## O_i defect in amorphous In-Ga oxide, cation ratio In:Ga = 1:5, at a site where it rests at charge 0 as a peroxide ion, with O bonded to Ga at 1.97 Å, Ga at 2.01 Å, and O bonded to Ga at 1.92 Å, Ga at 2.02 Å
HISS results
remark: a learned potential made the glass; not checked against measurements, and a related check on crystals missed; one site in one model
transition level ε(0/-2) measured down from the CBM: 1.77 eV
transition level ε(0/-2) measured from the VBM: 2.27 eV

## Sb–Os pair (neutral atoms, isolated), lowest electronic state found
scalar-relativistic r²SCAN results
excitation energy from the lowest to the next electron configuration found at 1.3 Å: 0.02 eV
excitation energy from the lowest to the next electron configuration found at 1.5 Å: 0.62 eV
excitation energy from the lowest to the next electron configuration found at 2 Å: 0.63 eV
excitation energy from the lowest to the next electron configuration found at 2.2 Å: 0.27 eV

## HfO2:B (Pca2₁, 12.5% cation-site substitution, 3.12% of O sites vacant for charge balance), stress-free, one quasi-random Hf28B4O62 cell, uniform polarization reversal with oxygen crossing the cation planes, through Pbcm
r²SCAN+rVV10 results
mean anion travel with respect to the cation sublattice: 0.839 Å
anion effective charge Z_eff averaged over its displacement: -2.02 e

## aqueous equilibrium [MoO3(OH)]⁻ + C3H6O3 ⇌ [MoO2(C3H4O3)(OH)(H2O)]⁻, ligand, in any protonation state: L-lactate
PBE0-D3(BJ)/SMD//B3LYP-D4 with no outer waters results
remark: not checked against measurements, and ωB97M-V/SMD's mean absolute error on binding constants is 8.1 log units
log K at 25 °C: 0.6

## formation of the IrClBr2⁺/Br⁻ ion pair in electron collisions with free IrClBr3 molecules
r²SCAN-D4//ωB97X-D3(BJ) results
remark: not checked against measurements; a ground state's spin is unsure
thermodynamic threshold (T = 0 K): 7.63 eV

## wurtzite AlN with charge-compensating vacancies on 2.08% of cation sites and 2.08% of N sites, stress-free, Al47N47 cell
r²SCAN+rVV10 results
volumetric mass density: 3.186 g/cc
effective frequency of polar phonons polarised perpendicular to c: 668 cm⁻¹
effective frequency of polar phonons polarized along c: 559 cm⁻¹

## the aqueous cleavage of the Ge-O bond of GeH2(GeH3)-OH (a cluster model of germanium) by H2O2 (keeping its O-O bond), 3 further explicit waters, etchant at 1 mol/L, associative path
LC-ωPBE-D3(BJ)/SMD//B3LYP-D4 results
remark: this method missed its lab check; the change with temperature is unreliable
log10(k_Eyring/s⁻¹) per bond at 80 °C with 1 mol/L etchant: -3.2

## unimolecular decomposition of isolated CF3SO3H⁺ to H and a rearranged CF3SO3⁺ ion, parent molecule: trifluoromethanesulfonic acid
ωB97M-V//ωB97X-D3(BJ) results
remark: not checked against measurements
energy of dissociation at 0 K: 1.68 eV

## ScAl3 (space group Pm-3m), Al–vacancy pair on the Sc sublattice
r²SCAN + transition-state theory with r²SCAN vibrations results
remark: this method missed its lab check on diffusion in compounds
base-10 logarithm of the defect diffusivity in cm²/s at 300 °C: -31.8

## (2×1)-reconstructed Si(100) surface with each dimer atom capped by a single H, band of the Si-H stretch of SiH bonded to three Si (one mode per cell) at the reacting site after the step Si-H* + HfI4 → Si-HfI3* + HI, 1.2 nm² cell
r²SCAN+rVV10 results
remark: the product may have lower forms
harmonic vibrational wavenumber ν̃: 2179 cm⁻¹
fundamental frequency in the Morse oscillator model: 2100 cm⁻¹
harmonic frequency of the deuterated isotopologue (D replacing H): 1567 cm⁻¹

## AlNi (space group Pm-3m), freestanding 0.61-nm-thick (110)-oriented thin film, 3 atomic layers, with 8.6 Cl atoms/nm² adsorbed in an ordered layer on the top face, 300 K, current along [001]
PBEsol on rescaled r²SCAN geometries results
remark: not checked against measurements; the adsorbed atoms are so close that they probably repel and overlap
width-normalized ballistic conductance: 6.29 G₀/nm
G_ballistic/A: 0.802 ×10¹⁵ S/m²
ballistic conductance per unit area relative to bulk: 0.806
conductivity ratio σ/σ_bulk assuming equal, constant relaxation times: 0.634
ballistic conductance normalised by that of the bare film for the same transport direction: 0.668

## hexagonal BN, W interstitial (W_i)
r²SCAN+rVV10 with HSE06 band edges results
remark: a lower state may be missing; such peaks were too low in GaN
peak photon energy emitted if electron capture by the +1 charge state is radiative: 2.53 eV

## substitutional Cr on the Te site in freestanding 2H-MoTe2 monolayer
rev-vdW-DF2 results
favored charge state with the Fermi energy at the gap centre: 0.00 e

## ReCl2⁻ formation by electron attachment to gas-phase ReCl3 with loss of a neutral chlorine atom
PBE0-D3(BJ)//ωB97X-D3(BJ) results
remark: not checked against measurements
thermodynamic threshold (T = 0 K): 1.29 eV

## bare, unpassivated amorphous InGaZnO4, N atom (bonded to 2 C and Sn) of intact adsorbed Sn(NMe2)4, coverage 0.86 per nm²
HSE06 ΔSCF on r²SCAN+rVV10 geometries results
remark: not checked against measurements; one small patch, and a learned potential made the glass
shift in N 1s binding energy from that of N bonded to 2 C and Sn in tetrakis(dimethylamido)tin(IV) vapour: 0.29 eV

## MoO2Cl2(g) + 4 SiHCl3(g) + 3 H2(g) → MoSi2(s) + 2 SiCl3OH(g) + 8 HCl(g)
RPBE//rev-vdW-DF2 results
remark: this method missed its lab check, putting depositions too far uphill
ZPE-uncorrected reaction energy (electronic energies only): 2.25 eV
free energy of reaction, ΔGr, at 200 °C and a partial pressure of 1 bar for each gas: 1.13 eV
free energy of reaction, ΔGr, at 300 °C and a partial pressure of 1 bar for each gas: 0.86 eV
free energy of reaction, ΔGr, at 400 °C and a partial pressure of 1 bar for each gas: 0.59 eV

## gas-phase formation of GeH3SiH3 and SiH4 from GeH4 and Si2H6 by silylation
PW6B95-D3(BJ)//ωB97X-D3(BJ) results
remark: not checked against measurements
enthalpy barrier at 298 K with respect to the free reactants on the singlet potential energy surface: 280.6 kJ mol⁻¹

## bare Cu(110) slab
r²SCAN on r²SCAN+rVV10 geometries results
work function: 4.47 eV

## Li–As pair (neutral atoms, isolated), lowest electronic state found, head-on collision, by centre-of-mass energy
scalar-relativistic MP2 results
remark: not checked against measurements
r_min(E = 1000 eV): 0.2749 Å
r_min(E = 3000 eV): 0.1635 Å

## carbon-doped oxide (SiCOH) with one CH3 for every three Si (amorphous Si30C10O55H30 model), one H2 molecule, at one cell's bottleneck, in a ring of 13 Si and 13 O atoms, centred 1.55 Å from the nearest atom of the undisturbed glass, closest contact H to H 2.10 Å
PBE0-D3(BJ) on r²SCAN+rVV10 geometries results
remark: not checked against measurements; the glass is a bond-switching model
percolation barrier for permeation through the glass, measured from the free gas: 0.19 eV
diffusion activation energy ED (maximum along the most favourable pathway through the glass, measured from the most stable site): 0.32 eV

## bare Ru(0001), ordered monolayer of the alcohol C18H38O (R-OH → RO* + ½ H2, R = octadecyl), 5.29 molecules per nm², 1 per cell
optB88-vdW on rev-vdW-DF2 geometries results
remark: not checked against measurements
ΔE_rxn per molecule (vs uncoated surface + gas, negative if favourable): -2.75 eV

## F-atom loss on electron ionization of gaseous NiF2 (products: NiF⁺ + F + 2 e⁻)
B2GP-PLYP-D3(BJ)//ωB97X-D3(BJ) results
remark: not checked against measurements
thermodynamic threshold (T = 0 K): 14.29 eV

## CuAl2 (space group I4/mcm), Ru on Cu's site
RPBE + defect scattering theory results
remark: not checked against measurements
orientationally averaged specific residual resistivity (dilute limit): 6.97 μΩ cm per at.%

## fluorinated monoclinic ZrO2(-111), with 18.0 F per nm², reaction Zr* + 4 F* + HCl(g) → Zr vacancy + ZrF3Cl(g) + HF(g) at a top Zr atom (originally bonded to already come out onto the surface, 6.4 Å from its site, and has 6 F), in a rebuilt form of the surface, 1.33 nm² cell
HSE06-D3(BJ)//r²SCAN+rVV10 results
remark: r2SCAN+rVV10 missed its lab check on which materials etch; the surface has many rebuilt forms, and lower ones may exist; the surface is metastable, as it has a lower form
overall reaction energy, normalised to the number of atoms removed: 2.60 eV